{"compound": "C15 ZrMo₂", "method": "PBEsol + Boltzmann transport", "remark": "the same calculation in r2SCAN missed its lab check", "phonon-limited electron mean free path at 295 K, calculated as ρλ divided by the phonon-limited resistivity [nm]": 9.13, "current-weighted mean electron scattering length λ_mfp at 295 K [nm]": 9.91}
{"compound": "orthorhombic LuGe₂", "space_group": "Cmcm", "method": "PBEsol + Boltzmann transport", "remark": "the same calculation in r2SCAN missed its lab check", "electron mean free path λ along a at 295 K, from the ρλ product and the phonon-limited resistivity [nm]": 6.84, "b-axis electron mean free path at 295 K, ρλ/ρph [nm]": 6.66, "electron mean free path λ along c at 295 K, from the ρλ product and the phonon-limited resistivity [nm]": 7.14, "λe along a (current-weighted, T = 295 K) [nm]": 7.31, "current-weighted electron MFP along b at 295 K [nm]": 7.14, "current-weighted electron mean free path along the c axis at 295 K [nm]": 7.50}
{"compound": "orthorhombic Ni₃Sb", "system": "cell chosen so that a < b", "method": "r²SCAN + Boltzmann transport", "remark": "this method missed its lab check", "electron mean free path λ along a at 295 K, from the ρλ product and the phonon-limited resistivity [nm]": 7.71, "b-axis electron mean free path at 295 K, ρλ/ρph [nm]": 7.54, "electron mean free path λ along c at 295 K, from the ρλ product and the phonon-limited resistivity [nm]": 7.57, "λe along a (current-weighted, T = 295 K) [nm]": 8.14, "current-weighted electron MFP along b at 295 K [nm]": 8.17, "current-weighted electron mean free path along the c axis at 295 K [nm]": 8.03}
{"compound": "cubic NiSi₂", "space_group": "Fm3̄m", "method": "r²SCAN + Boltzmann transport", "remark": "this method missed its lab check", "phonon-limited electron mean free path at 295 K, calculated as ρλ divided by the phonon-limited resistivity [nm]": 12.1, "current-weighted mean electron scattering length λ_mfp at 295 K [nm]": 14.3}
{"compound": "cubic PdAl", "space_group": "P2₁3", "method": "r²SCAN with spin–orbit coupling + Boltzmann transport", "remark": "the same calculation in r2SCAN missed its lab check", "phonon-limited electron mean free path at 295 K, calculated as ρλ divided by the phonon-limited resistivity [nm]": 13.9, "current-weighted mean electron scattering length λ_mfp at 295 K [nm]": 15.7}
{"compound": "tetragonal CaNi₂Ge₂", "space_group": "I4/mmm", "method": "r²SCAN + Boltzmann transport", "remark": "this method missed its lab check", "electron mean free path λ along a at 295 K, from the ρλ product and the phonon-limited resistivity [nm]": 4.66, "electron mean free path λ along c at 295 K, from the ρλ product and the phonon-limited resistivity [nm]": 7.16, "λe along a (current-weighted, T = 295 K) [nm]": 5.29, "current-weighted electron mean free path along the c axis at 295 K [nm]": 7.70}
{"compound": "C54 TiSi₂", "space_group": "Fddd", "system": "lattice parameters ordered a < b < c", "method": "r²SCAN + Boltzmann transport", "remark": "this method missed its lab check", "electron mean free path λ along a at 295 K, from the ρλ product and the phonon-limited resistivity [nm]": 10.6, "b-axis electron mean free path at 295 K, ρλ/ρph [nm]": 10.7, "electron mean free path λ along c at 295 K, from the ρλ product and the phonon-limited resistivity [nm]": 12.0, "λe along a (current-weighted, T = 295 K) [nm]": 11.5, "current-weighted electron MFP along b at 295 K [nm]": 12.1, "current-weighted electron mean free path along the c axis at 295 K [nm]": 13.5}
{"compound": "α-Pt₂Si", "method": "r²SCAN + Boltzmann transport", "remark": "this method missed its lab check", "electron mean free path λ along a at 295 K, from the ρλ product and the phonon-limited resistivity [nm]": 37.2, "electron mean free path λ along c at 295 K, from the ρλ product and the phonon-limited resistivity [nm]": 18.4, "λe along a (current-weighted, T = 295 K) [nm]": 40.9, "current-weighted electron mean free path along the c axis at 295 K [nm]": 28.5}
{"compound": "Ti₂SnC MAX phase", "space_group": "P6₃/mmc", "method": "RPBE + Boltzmann transport", "remark": "the same calculation in r2SCAN missed its lab check", "electron mean free path λ along a at 295 K, from the ρλ product and the phonon-limited resistivity [nm]": 8.89, "electron mean free path λ along c at 295 K, from the ρλ product and the phonon-limited resistivity [nm]": 9.30, "λe along a (current-weighted, T = 295 K) [nm]": 9.52, "current-weighted electron mean free path along the c axis at 295 K [nm]": 9.75}
{"compound": "orthorhombic CuS₂", "space_group": "Pnnm", "method": "r²SCAN + Boltzmann transport", "remark": "this method missed its lab check", "electron mean free path λ along a at 295 K, from the ρλ product and the phonon-limited resistivity [nm]": 5.60, "b-axis electron mean free path at 295 K, ρλ/ρph [nm]": 5.82, "electron mean free path λ along c at 295 K, from the ρλ product and the phonon-limited resistivity [nm]": 5.49, "λe along a (current-weighted, T = 295 K) [nm]": 5.92, "current-weighted electron MFP along b at 295 K [nm]": 6.06, "current-weighted electron mean free path along the c axis at 295 K [nm]": 5.92}
{"compound": "LiC6", "space_group": "P6/mmm", "method": "RPBE + Boltzmann transport", "remark": "the same calculation in r2SCAN missed its lab check", "electron mean free path λ along a at 295 K, from the ρλ product and the phonon-limited resistivity [nm]": 30.5, "electron mean free path λ along c at 295 K, from the ρλ product and the phonon-limited resistivity [nm]": 18.3, "λe along a (current-weighted, T = 295 K) [nm]": 33.3, "current-weighted electron mean free path along the c axis at 295 K [nm]": 25.2}
{"compound": "B2 PdIn", "method": "r²SCAN with spin–orbit coupling + Boltzmann transport", "remark": "the same calculation in r2SCAN missed its lab check", "phonon-limited electron mean free path at 295 K, calculated as ρλ divided by the phonon-limited resistivity [nm]": 8.66, "current-weighted mean electron scattering length λ_mfp at 295 K [nm]": 9.73}